Computed values

the gas-phase dissociative electron attachment e⁻ + TeH(NHMe) → Te(NHMe)⁻ + H
functional: ωB97M-V//ωB97X-D3(BJ)
remark: not checked against measurements
thermochemical threshold energy at 0 K: 0.99 eV

gas-phase dissociative ionization e⁻ + Al(NMe2)2 → Al(NMe2)⁺ + NMe2 + 2 e⁻
functional: r²SCAN-D4//ωB97X-D3(BJ)
remark: not checked against measurements
thermochemical threshold energy at 0 K: 9.77 eV

O-loss channel forming GeBr⁻ in DEA to gaseous GeOBr
functional: B2GP-PLYP-D3(BJ)//ωB97X-D3(BJ)
remark: not checked against measurements
thermochemical threshold energy at 0 K: 2.61 eV

gas-phase dissociative electron attachment e⁻ + ZnEt(NHtBu) → ZnEt⁻ + NHtBu
functional: PBE0-D3(BJ)//ωB97X-D3(BJ)
remark: not checked against measurements
thermochemical threshold energy at 0 K: 2.45 eV

the gas-phase dissociative ionization e⁻ + As(O)H → AsO + H⁺ + 2 e⁻
functional: r²SCAN-D4//ωB97X-D3(BJ)
remark: not checked against measurements
thermochemical threshold energy at 0 K: 16.04 eV

gas-phase dissociative electron attachment e⁻ + Ta(NEt)Cl3 → TaCl3⁻ + NEt
functional: PBE0-D3(BJ)//ωB97X-D3(BJ)
remark: not checked against measurements; a ground state's spin is unsure
thermochemical threshold energy at 0 K: 4.65 eV

I-loss channel forming SiFBr⁻ in DEA to gaseous SiFBrI
functional: PBE0-D3(BJ)//ωB97X-D3(BJ)
remark: not checked against measurements
thermochemical threshold energy at 0 K: 0.49 eV

gas-phase ion-pair formation e⁻ + RuCpEt(CO)2 → RuEt(CO)2⁺ + Cp⁻ + e⁻
functional: B2GP-PLYP-D3(BJ)//ωB97X-D3(BJ)
remark: not checked against measurements
thermochemical threshold energy at 0 K: 9.31 eV

gas-phase dissociative electron attachment e⁻ + n-C3F7OCH3 → CH3OCF2CFCF3⁻ + F, parent molecule: heptafluoropropyl methyl ether
functional: r²SCAN-D4//ωB97X-D3(BJ)
remark: not checked against measurements
thermochemical threshold energy at 0 K: 2.78 eV

H-loss channel forming PO⁻ in DEA to gaseous P(O)H
functional: CCSD(T)//ωB97X-D3(BJ)
remark: not checked against measurements
thermochemical threshold energy at 0 K: 1.73 eV

the gas-phase dissociative ionization e⁻ + MoCp2F → MoCpF⁺ + Cp + 2 e⁻
functional: ωB97M-V//ωB97X-D3(BJ)
remark: not checked against measurements
thermochemical threshold energy at 0 K: 10.10 eV

the gas-phase dissociative electron attachment e⁻ + La(OMe) → La⁻ + OCH3
functional: B2GP-PLYP-D3(BJ)//ωB97X-D3(BJ)
remark: not checked against measurements; an atom's spin-orbit lowering may be too small
thermochemical threshold energy at 0 K: 4.74 eV

gas-phase ion-pair formation e⁻ + Mn(MeCp) → Mn⁺ + MeCp⁻ + e⁻
functional: r²SCAN-D4//ωB97X-D3(BJ)
remark: not checked against measurements
thermochemical threshold energy at 0 K: 8.20 eV

I-loss channel forming Mn(CO)₃⁻ in DEA to gaseous MnI(CO)₃
functional: r²SCAN-D4//ωB97X-D3(BJ)
remark: not checked against measurements; the double hybrid and the other functionals disagree; a ground state's spin is unsure
thermochemical threshold energy at 0 K: 1.43 eV

the gas-phase dissociative electron attachment e⁻ + PbOCl → PbO⁻ + Cl
functional: r²SCAN-D4//ωB97X-D3(BJ)
remark: not checked against measurements
thermochemical threshold energy at 0 K: 1.20 eV

MgF + F⁺ + 2e⁻ channel in the electron ionization of gas-phase MgF₂
functional: r²SCAN-D4//ωB97X-D3(BJ)
remark: not checked against measurements
thermochemical threshold energy at 0 K: 23.38 eV

dissociative electron attachment to gas-phase RhOCl yielding Cl⁻ and RhO
functional: ωB97M-V//ωB97X-D3(BJ)
remark: not checked against measurements
thermochemical threshold energy at 0 K: -0.37 eV

gas-phase dissociative electron attachment e⁻ + SiMe3(iPr) → SiMe2(iPr) + CH3⁻
functional: B2GP-PLYP-D3(BJ)//ωB97X-D3(BJ)
remark: not checked against measurements
thermochemical threshold energy at 0 K: 3.90 eV

electron-induced heterolytic cleavage SnF(NH₂)₃ → Sn(NH₂)₃⁺ + F⁻ in the gas phase
functional: B2GP-PLYP-D3(BJ)//ωB97X-D3(BJ)
remark: not checked against measurements; a structure keeps a stray imaginary mode
thermochemical threshold energy at 0 K: 8.20 eV

dissociative electron attachment to gas-phase SiH₂F₂ yielding H⁻ and SiHF₂
functional: CCSD(T)//ωB97X-D3(BJ)
remark: not checked against measurements
thermochemical threshold energy at 0 K: 3.39 eV

electron-induced heterolytic cleavage IrCl₃(OH) → IrCl₂(OH)⁺ + Cl⁻ in the gas phase
functional: PBE0-D3(BJ)//ωB97X-D3(BJ)
remark: not checked against measurements
thermochemical threshold energy at 0 K: 8.01 eV

gas-phase ion-pair formation e⁻ + Si(O)HMe → Si(O)H⁺ (rearranged) + CH3⁻ + e⁻
functional: CCSD(T)//ωB97X-D3(BJ)
remark: not checked against measurements
thermochemical threshold energy at 0 K: 9.79 eV

gas-phase ion-pair formation e⁻ + Ir(MeCp)(C2H4)2 → Ir(MeCp)(C2H4)⁻ + C2H4⁺ + e⁻
functional: r²SCAN-D4//ωB97X-D3(BJ)
remark: not checked against measurements
thermochemical threshold energy at 0 K: 11.48 eV

gas-phase ion-pair formation e⁻ + BF3(PMe3) → BF3⁻ + PMe3⁺ + e⁻
functional: PBE0-D3(BJ)//ωB97X-D3(BJ)
remark: not checked against measurements
thermochemical threshold energy at 0 K: 8.79 eV